DFT results

[r²SCAN+rVV10] Ag2HgSnTe2Se2 [C2]: ρ_calc = 6.48 g/cc, energy relative to competing phases = 41 meV per atom, cohesive energy of the solid = 2.82 eV/atom
[r²SCAN] LiFeSi [Pmmn], without spin polarization: mean atomic volume = 12.6 Å^3/atom
[r²SCAN+U] BiFe(BO₃)₂ [R3̄]: largest atom-resolved magnetic moment = 4.07 Bohr magnetons, magnetic polarization J = 0.00 T, energy of the lowest non-ferromagnetic order relative to the ferromagnetic state = -9 meV per magnetic atom
[r²SCAN] hexagonal InGaO₃, without spin polarization: ΔEf = -1.97 eV/atom
[Boltzmann equation in r²SCAN+rVV10, with Be's mass set to 65.4] chalcopyrite BeSiAs₂ [I4̄2d], temperature: 300, mass of: Be, mass: 65.4: κl,avg (300 K, BTE, r2SCAN, mass of one element modified) = 46.35 W m⁻¹ K⁻¹, lattice thermal conductivity along the most conductive direction at 300 K (BTE, r2SCAN, atomic mass of one element changed) = 47.21 W m⁻¹ K⁻¹, lattice thermal conductivity along the least conductive direction at 300 K (BTE, r2SCAN, one element's atomic mass modified) = 44.64 W m⁻¹ K⁻¹, κL,max/κL,min at 300 K (r²SCAN, BTE, mass of one element modified) = 1.06, isotopically pure average lattice thermal conductivity at 300 K (r2SCAN, BTE, one element's mass changed) = 46.52 W m⁻¹ K⁻¹, average phonon linewidth-to-frequency ratio at 300 K from the r2SCAN Boltzmann transport equation with the mass of one element modified = 0.31 %
[r²SCAN] AgPS [Pnma]: mean atomic volume = 20.8 Å^3/atom
[strained cells' levels (r²SCAN, without spin-orbit coupling)] HgTeSe₂ [C2/m]: electron DP constant = 2.3 eV
[Meep, on r²SCAN] BaNb₅O₈ [P4/m]: wire-grid PER at 365 nm = 12.5 dB, transmittance of the wire-grid polariser at a wavelength of 365 nm = 70 %
[r²SCAN] Na4MgSi2Se6 [C2]: κ_lat along the a axis at 300 K from the phonon Boltzmann equation in r2SCAN = 1.35 W m⁻¹ K⁻¹, BTE-calculated b-direction phonon thermal conductivity κph at 300 K in r2SCAN = 1.08 W m⁻¹ K⁻¹, κL,c(300 K) from DFT (r2SCAN) + phonon BTE = 0.93 W m⁻¹ K⁻¹, thermal-conductivity-weighted median phonon mean free path at 300 K from r2SCAN BTE calculations = 13.9 nm, isotope-pure κph at T = 300 K, averaged over directions (BTE, r2SCAN) = 1.12 W m⁻¹ K⁻¹, four-phonon contribution to the total scattering rate of heat-carrying phonons at 300 K (BTE, r2SCAN) = 11.0 %
[Boltzmann equation in r²SCAN] Cu2MgSiSe2S2 [C2]: proportion of κL due to wave-like phonon tunnelling at 300 K (Boltzmann equation, r2SCAN) = 2.45 %, ratio of maximum to minimum directional lattice thermal conductivity at 300 K from the Boltzmann transport equation with the r2SCAN functional = 1.19, lattice thermal conductivity along the least conductive direction at 300 K (BTE, r2SCAN) = 4.08 W m⁻¹ K⁻¹, average frequency-normalised phonon linewidth at 300 K (Boltzmann transport, r2SCAN) = 2.85 %, r²SCAN-calculated mean κph at 300 K = 4.48 W m⁻¹ K⁻¹
[r²SCAN+rVV10 with independent particles and HSE06's gap, where absorption reaches 1 per μm] CuMnInSe₃ [Cm]: absorption onset (α = 1 μm⁻¹) = 1.45 eV
[r²SCAN+rVV10] B2 LiMg: shear elastic modulus = 18 GPa, elastic modulus = 45 GPa